Calculated properties

## a-InZnO (In:Zn = 1:3), Zn atom (bonded to 4 O; 3.97 Å from the defect) at interstitial H (charge -1; as H on metal; nearest metals Zn at 1.7 Å, In at 1.9 Å, Zn at 2.2 Å, In at 2.5 Å and Zn at 2.9 Å)
DFT (r2SCAN) results
remark: such values missed their lab check; a learned potential made the glass; usually not the lowest form at this charge
C_Q (e²qQ/h) of ⁶⁷Zn: 26.0 MHz
quadrupole asymmetry parameter η: 0.34

## amorphous Ga-Zn oxide (Ga:Zn = 1:2), Zn atom (bonded to 4 O at 1.89 to 2.06 Å), defect-free, quenched sample 3
r²SCAN with semicore states results
remark: such values missed their lab check; a learned potential made the glass
C_Q (e²qQ/h) of ⁶⁷Zn: -23.1 MHz

## amorphous Ga-Zn oxide (Ga:Zn = 1:5), Zn atom (bonded to 4 O at 1.92 to 2.01 Å), defect-free, quenched sample 5
r²SCAN with semicore states results
remark: such values missed their lab check; a learned potential made the glass
C_Q (e²qQ/h) of ⁶⁷Zn: 12.4 MHz

## a-InZnO (In:Zn = 1:5), Zn atom (bonded to 4 O; 3.35 Å from the defect) (the lower in coupling of 2 such) at an O vacancy (charge 0; the missing O was bonded to 2 In and 2 Zn; nearest metals In at 1.7 Å, Zn at 1.9 Å, Zn at 2.1 Å, In at 2.9 Å and Zn at 3.2 Å)
DFT (r2SCAN) results
remark: such values missed their lab check; a learned potential made the glass; it may ionize in a larger cell
C_Q (e²qQ/h) of ⁶⁷Zn: 14.5 MHz
quadrupole asymmetry parameter η: 0.56

## amorphous Ga-Zn oxide (Ga:Zn = 1:1), Zn atom (bonded to 4 O at 1.90 to 2.15 Å), defect-free, quenched sample 3
LAK on r²SCAN geometries results
remark: such values missed their lab check; a learned potential made the glass
C_Q (e²qQ/h) of ⁶⁷Zn: -29.0 MHz